Computed values

LAK on r2SCAN geometries run on non-crystalline In–Ga–Zn oxide with [In]:[Ga]:[Zn] = 10:1:1, O atom (bonded to 3 In; 3.02 Å from the defect) at an O vacancy holding one H (charge +1; as H on metal; the missing O was bonded to 2 In and 1 Ga; nearest metals Ga at 2.0 Å, In at 2.4 Å, In at 2.7 Å, In at 3.1 Å and In at 3.3 Å) (remark: such values missed their lab check; a learned potential made the glass) finished: quadrupole coupling C_Q of ¹⁷O = 6.06 MHz
r2SCAN meta-GGA run on Ga-Zn-O in the amorphous phase (Ga:Zn at. ratio 1:1), O atom (bonded to 4 Zn; 2.87 Å from the defect) at an O vacancy holding two H (charge 0; as two H on metals; the missing O was bonded to 2 Ga and 2 Zn; nearest metals Ga at 1.9 Å, Zn at 2.3 Å, Zn at 2.7 Å, Zn at 3.0 Å and Ga at 3.0 Å) (remark: such values missed their lab check; a learned potential made the glass; the sign means little, as η is near 1) finished: quadrupole coupling C_Q of ¹⁷O = 1.33 MHz, field-gradient asymmetry η = 0.97
r2SCAN meta-GGA run on a-InGaZnO4 at a low density of 5.53 g/cm³, O atom (bonded to 4 In; 3.14 Å from the defect) at interstitial H (charge +1; as a hydroxyl; nearest metals Zn at 2.4 Å, Ga at 2.5 Å, Ga at 2.5 Å, In at 2.6 Å and In at 3.0 Å) (remark: such values missed their lab check; a learned potential made the glass) finished: quadrupole coupling C_Q of ¹⁷O = 2.48 MHz, field-gradient asymmetry η = 0.53
HSE06 on r2SCAN geometries run on amorphous In-Ga-Zn oxide (In:Ga:Zn = 4:1:1), O atom (bonded to 4 In; 3.22 Å from the defect) at an O vacancy (charge 0; the missing O was bonded to 3 In and 1 Zn; nearest metals Zn at 1.9 Å, In at 2.0 Å, In at 2.1 Å, In at 2.3 Å and In at 3.7 Å) (remark: such values missed their lab check; a learned potential made the glass; it may ionize in a larger cell) finished: quadrupole coupling C_Q of ¹⁷O = -1.22 MHz
LAK on r2SCAN geometries run on amorphous In-Ga-Zn oxide (In:Ga:Zn = 1:2:1), O atom (bonded to 1 In, 1 Ga and 2 Zn at 1.93 to 2.11 Å), defect-free, quenched sample 2 (remark: such values missed their lab check; a learned potential made the glass) finished: quadrupole coupling C_Q of ¹⁷O = -2.06 MHz
LAK on r2SCAN geometries run on non-crystalline In–Ga–Zn oxide with [In]:[Ga]:[Zn] = 1:3:2, O atom (bonded to 1 In and 3 Zn; 3.33 Å from the defect) at an O vacancy (charge +2; the missing O was bonded to 2 In, 1 Ga and 1 Zn; nearest metals Ga at 2.1 Å, In at 2.3 Å, Zn at 2.5 Å, In at 2.7 Å and Ga at 3.6 Å) (remark: such values missed their lab check; a learned potential made the glass; includes a lasting rearrangement of the glass; the sign means little, as η is near 1) finished: quadrupole coupling C_Q of ¹⁷O = -1.69 MHz
HSE06 on r2SCAN geometries run on non-crystalline In–Ga–Zn oxide with [In]:[Ga]:[Zn] = 4:2:3, O atom (bonded to 2 In and 2 Zn; 3.89 Å from the defect) at interstitial H (charge -1; as H on metal; nearest metals In at 1.9 Å, In at 2.1 Å, In at 3.0 Å, Zn at 3.3 Å and Ga at 3.6 Å) (remark: such values missed their lab check; a learned potential made the glass; usually not the lowest form at this charge; the sign means little, as η is near 1) finished: quadrupole coupling C_Q of ¹⁷O = 2.08 MHz
r2SCAN meta-GGA run on amorphous In-Zn oxide (In:Zn = 1:3), O atom (bonded to 4 In; 3.60 Å from the defect) at interstitial H (charge -1; as a hydroxyl; nearest metals Zn at 2.6 Å, In at 2.7 Å, In at 2.8 Å, Zn at 2.9 Å and Zn at 2.9 Å) (remark: such values missed their lab check; a learned potential made the glass; it may ionize in a larger cell; metals trap two of the electrons, and in HSE06 such forms are almost never as stable as charge +1; the sign means little, as η is near 1) finished: quadrupole coupling C_Q of ¹⁷O = 3.00 MHz, field-gradient asymmetry η = 0.99
HSE06 on r2SCAN geometries run on non-crystalline In–Ga–Zn oxide with [In]:[Ga]:[Zn] = 3:1:1, O atom (bonded to 3 In; 3.14 Å from the defect) at interstitial H (charge +1; as a hydroxyl; nearest metals Zn at 2.4 Å, In at 2.6 Å, Ga at 2.7 Å, In at 3.1 Å and In at 3.1 Å) (remark: such values missed their lab check; a learned potential made the glass) finished: quadrupole coupling C_Q of ¹⁷O = 4.18 MHz
r2SCAN meta-GGA run on amorphous In-Ga-Zn oxide (In:Ga:Zn = 5:1:6), O atom (bonded to 1 In and 3 Zn; 2.67 Å from the defect) at interstitial H (charge +1; as a hydroxyl; nearest metals Zn at 2.5 Å, In at 2.5 Å, Ga at 2.6 Å, Zn at 2.7 Å and Zn at 3.0 Å) (remark: such values missed their lab check; a learned potential made the glass; includes a lasting rearrangement of the glass; the sign means little, as η is near 1) finished: quadrupole coupling C_Q of ¹⁷O = 2.25 MHz, field-gradient asymmetry η = 0.94
HSE06 on r2SCAN geometries run on In-Ga-O in the amorphous phase (In:Ga at. ratio 1:1), O atom (bonded to 1 In and 2 Ga; 3.02 Å from the defect) at interstitial H (charge -1; as H on metal; nearest metals In at 1.7 Å, In at 2.0 Å, Ga at 3.2 Å, Ga at 3.5 Å and In at 3.5 Å) (remark: such values missed their lab check; a learned potential made the glass; usually not the lowest form at this charge; includes a lasting rearrangement of the glass) finished: quadrupole coupling C_Q of ¹⁷O = 6.38 MHz
HSE06 on r2SCAN geometries run on non-crystalline In–Ga–Zn oxide with [In]:[Ga]:[Zn] = 1:1:2, O atom (bonded to 2 In, 1 Ga and 1 Zn; 3.15 Å from the defect) at an O vacancy (charge +2; the missing O was bonded to 1 In, 1 Ga and 2 Zn; nearest metals Zn at 1.7 Å, In at 2.3 Å, Ga at 2.5 Å, Zn at 3.1 Å and Zn at 3.3 Å) (remark: such values missed their lab check; a learned potential made the glass; includes a lasting rearrangement of the glass; the sign means little, as η is near 1) finished: quadrupole coupling C_Q of ¹⁷O = -4.24 MHz
r2SCAN meta-GGA run on amorphous Ga2O3, O atom (bonded to 3 Ga; 2.88 Å from the defect) at interstitial H (charge +1; as a hydroxyl; nearest metals Ga at 2.3 Å, Ga at 2.4 Å, Ga at 2.4 Å, Ga at 2.8 Å and Ga at 3.0 Å) (remark: such values missed their lab check; a learned potential made the glass) finished: quadrupole coupling C_Q of ¹⁷O = 4.28 MHz, field-gradient asymmetry η = 0.45
r2SCAN meta-GGA run on amorphous In-Ga-Zn oxide (In:Ga:Zn = 2:2:1), O atom (bonded to 2 Ga and 1 Zn at 1.83 to 1.93 Å), defect-free, quenched sample 6 (remark: such values missed their lab check; a learned potential made the glass) finished: quadrupole coupling C_Q of ¹⁷O = 5.78 MHz, field-gradient asymmetry η = 0.53
LAK on r2SCAN geometries run on non-crystalline In–Ga–Zn oxide with [In]:[Ga]:[Zn] = 5:1:3, O atom (bonded to 2 In and 2 Zn; 2.70 Å from the defect) at interstitial H (charge -1; as H on metal; nearest metals Zn at 1.7 Å, In at 2.0 Å, In at 3.0 Å, Zn at 3.1 Å and In at 3.5 Å) (remark: such values missed their lab check; a learned potential made the glass; usually not the lowest form at this charge) finished: quadrupole coupling C_Q of ¹⁷O = 3.42 MHz
HSE06 on r2SCAN geometries run on Ga-Zn-O in the amorphous phase (Ga:Zn at. ratio 1:5), O atom (bonded to 1 Ga and 2 Zn; 3.18 Å from the defect) at an O vacancy holding one H (charge +1; as H on metal; the missing O was bonded to 1 Ga and 3 Zn; nearest metals Zn at 1.5 Å, Zn at 2.1 Å, Zn at 2.1 Å, Ga at 2.4 Å and Zn at 3.4 Å) (remark: such values missed their lab check; a learned potential made the glass) finished: quadrupole coupling C_Q of ¹⁷O = 5.71 MHz
r2SCAN meta-GGA run on non-crystalline In–Ga–Zn oxide with [In]:[Ga]:[Zn] = 1:3:6, O atom (bonded to 4 Zn; 3.07 Å from the defect) at an O vacancy holding one H (charge -1; as H on metal; the missing O was bonded to 1 Ga and 3 Zn; nearest metals Zn at 1.4 Å, Zn at 1.4 Å, Zn at 1.6 Å, Zn at 3.4 Å and Zn at 3.4 Å) (remark: such values missed their lab check; a learned potential made the glass; metals trap two of the electrons, and in HSE06 such forms are almost never as stable as charge +1; the sign means little, as η is near 1) finished: quadrupole coupling C_Q of ¹⁷O = 2.15 MHz, field-gradient asymmetry η = 0.93
HSE06 on r2SCAN geometries run on non-crystalline In–Ga–Zn oxide with [In]:[Ga]:[Zn] = 1:1:4, O atom (bonded to 1 In, 1 Ga and 1 Zn; 2.85 Å from the defect) at an O vacancy holding two H (charge 0; as two H on metals; the missing O was bonded to 1 In and 3 Zn; nearest metals Zn at 1.9 Å, Zn at 2.1 Å, Zn at 2.3 Å, In at 2.6 Å and Zn at 3.1 Å) (remark: such values missed their lab check; a learned potential made the glass) finished: quadrupole coupling C_Q of ¹⁷O = 4.42 MHz
r2SCAN meta-GGA run on non-crystalline In–Ga–Zn oxide with [In]:[Ga]:[Zn] = 2:1:1, O atom (bonded to 4 In; 2.75 Å from the defect) at an O vacancy holding one H (charge -1; as H on metal; the missing O was bonded to 2 In and 2 Zn; nearest metals Zn at 1.5 Å, In at 2.1 Å, In at 2.2 Å, Zn at 2.4 Å and In at 3.4 Å) (remark: such values missed their lab check; a learned potential made the glass; it may ionize in a larger cell; metals trap two of the electrons, and in HSE06 such forms are almost never as stable as charge +1) finished: quadrupole coupling C_Q of ¹⁷O = 1.97 MHz, field-gradient asymmetry η = 0.76
LAK on r2SCAN geometries run on amorphous In-Ga-Zn oxide (In:Ga:Zn = 2:3:1), O atom (bonded to 2 In and 1 Ga; 2.61 Å from the defect) at interstitial H (charge -1; as H on metal; nearest metals Ga at 1.6 Å, Zn at 1.7 Å, Ga at 2.5 Å, Ga at 3.0 Å and In at 3.0 Å) (remark: such values missed their lab check; a learned potential made the glass; usually not the lowest form at this charge; includes a lasting rearrangement of the glass) finished: quadrupole coupling C_Q of ¹⁷O = 4.78 MHz
r2SCAN meta-GGA run on amorphous In-Ga-Zn oxide (In:Ga:Zn = 3:1:2), O atom (bonded to 1 In, 1 Ga and 1 Zn; 3.77 Å from the defect) at an O vacancy holding two H (charge +2; as one H on metal and a hydroxyl; the missing O was bonded to 2 In and 1 Ga; nearest metals Ga at 1.8 Å, In at 2.2 Å, In at 2.4 Å, Ga at 3.4 Å and Zn at 3.5 Å) (remark: such values missed their lab check; a learned potential made the glass) finished: quadrupole coupling C_Q of ¹⁷O = 4.60 MHz, field-gradient asymmetry η = 0.38
r2SCAN with semicore states run on In-Ga-O in the amorphous phase (In:Ga at. ratio 3:1), O atom (bonded to 4 In at 2.13 to 2.29 Å), undefected host, quenched structure no. 2 (remark: such values missed their lab check; a learned potential made the glass) finished: quadrupole coupling C_Q of ¹⁷O = -2.56 MHz
r2SCAN meta-GGA run on In-Zn-O in the amorphous phase (In:Zn at. ratio 1:1), O atom (bonded to 1 In and 3 Zn at 1.95 to 2.28 Å), undefected host, quenched structure no. 4 (remark: such values missed their lab check; a learned potential made the glass) finished: quadrupole coupling C_Q of ¹⁷O = -2.26 MHz, field-gradient asymmetry η = 0.43
HSE06 on r2SCAN geometries run on In-Zn-O in the amorphous phase (In:Zn at. ratio 2:1), O atom (bonded to 2 In and 1 Zn; 3.84 Å from the defect) at an O vacancy (charge 0; the missing O was bonded to 3 In; nearest metals In at 1.4 Å, In at 2.1 Å, In at 2.4 Å, In at 3.3 Å and In at 3.3 Å) (remark: such values missed their lab check; a learned potential made the glass) finished: quadrupole coupling C_Q of ¹⁷O = 4.97 MHz